{"formula": "gaseous Mo(NH2)4", "case": "name: tetraamidomolybdenum", "xc": "r²SCAN-D4//ωB97X-D3(BJ)", "remark": "not checked against measurements; a ground state's spin is unsure", "adiabatic electron affinity (AEA) [eV]": 0.03, "vertical electron detachment energy of the anion [eV]": 0.42}
{"formula": "gaseous Ga(O2CH)2⁺", "case": "singlet, cation of: bis(formato)gallium", "xc": "ωB97X-D3(BJ)", "Ga Hirshfeld charge [e]": 0.91, "Hirshfeld charge on each formato ligand [e]": 0.04}
{"formula": "free-standing (211) slab of antipolar orthorhombic (Pbca) Hf0.5Zr0.5O2 with 2 cation layers", "case": "Miller indices referred to a 10.0 × 5.2 × 5.1 Å cell, alternating Hf and Zr planes, clean surface", "xc": "one-shot HSE06 on r²SCAN+rVV10 orbitals and geometries", "remark": "not checked against measurements", "bulk energy of the parent phase with respect to monoclinic P21/c bulk [meV per cation]": 54.8}
{"formula": "β-Ga2O3 (010) surface without adsorbates", "case": "surface O atom (bonded to 2 Ga, and to Mo of the adsorbate; 0.1 Å above the adsorbate-free surface's top heavy atom) beside the adsorbed product of the step MoO2Cl2 → MoO2Cl* + Cl*, adsorbed at a surface density of 0.73 × 10¹⁴ per cm²", "xc": "PBEsol ΔSCF on r²SCAN+rVV10 geometries", "remark": "its lab check passed, but had no case like this; the surface is metastable, as it has a lower form; the product may have lower forms", "O 1s BE (vs. E_vac of the adsorbate-free surface, one-point calibration to experiment) [eV]": 537.42, "O 1s binding energy shift relative to the substrate peak [eV]": 0.99}